With DFT-r2SCAN, we obtain for a (100) slab of intermetallic Sc₂Ni₂Sn (space group P4/mbm) (slab thickness = 3.6 Å) a vacuum work function of 3.29 eV.
Calculations on Sn substituting for In in InGaN2 (space group P-4m2) (under -0.5% of biaxial strain in the (001) plane (on the ordered crystal's own axes), 1 in 8) with DFT-PBE (remark: doubtful: it includes the strain energy of another functional's geometry) yield a substitutional energy of 0.50 eV.
With PW91, we obtain for a (100) slab of HfPtGe₂ (hafnium platinum germanide) (space group Pmn2₁) (slab thickness = 7.6 Å) a DOS within ~0.2 eV of EF of 0.554 states/eV per atom.
Calculations on Sn₂Ge₃Si₇ (space group P3m1) with GFN1-xTB (tight binding) yield an elastic stiffness constant C44 of 28.65 GPa, a VRH Poisson's ratio of 0.300 and a hardness (Vickers, empirical estimate) of 5.140 GPa.
Calculations on the point defect Ge_Sb in Mg₄InSb (magnesium indium antimonide) (space group R3̄m) (1 out of 4) with DFT-PBEsol yield a cell parameter a of 4.722 angstrom, a lattice parameter c of 23.51 angstrom, an average of the 8 shortest interatomic distances from the doping site of 2.840 angstrom and a volumetric strain based on volume per atom of -2.565 %.
Calculations on Be2CdZnSe4 (space group Cm) with revPBE+D3 yield an E_f of -0.62 eV per atom.
With HSE06@PBE, we obtain for the neutral point defect V_S (site 2 of 3) in W₂S₃Te (space group P3m1) (24 atoms per supercell) a calculated widest DOS gap near the Fermi level EF of 0.832 eV and a calculated electronic gap between occupied and empty levels of 0.832 eV.
With DFT-PBEsol, we obtain for La₃YSc₄O₁₂ (lanthanum yttrium scandium oxide) (space group Pm) an atomic volume of 12.9 Å3/atom.